First-principles data

Crystal, Space group, System, Functional, Cell volume per atom [A^3/atom]
half-Heusler ScRhTe, -, (001) in-plane biaxial strain of +2.25%, optB86b-vdW, 21.1
Sc3Te2Se, P-3m1, -, LDA, 22.2
La2NiPd3As4, C222, -, r²SCAN, 19.0
ScGaO3, Pcca, -, HSE06, 11.7
Fr2KSbH2F4, I4/mmm, -, MS-PBEl, 23.4
RuGe2, I4/mcm, -, PBEsol, 15.3
HfZrB4, Pmmm, -, r²SCAN, 10.1
CdWN2, P63mc, -, rev-vdW-DF2, 12.2
LuSbI6, C2, +2% biaxial strain in the (001) plane, optB88-vdW, 44.1
Fe2Pt, Fd-3m, -, optB86b-vdW, 12.6
BaSrICl3, R3m, -, r²SCAN, 35.5
Al6P2AsSb3, P3m1, -3% biaxial strain in the (11-20) plane, HISS, 23.9